First-principles data

GGA-PBEsol run on ordered Tl2Cd0.5Hg0.5SiTe4 (No. 111) finished: energy of mixing from Tl2HgSiTe4 and Tl2CdSiTe4 in the I-42m structure = 0.044 meV/atom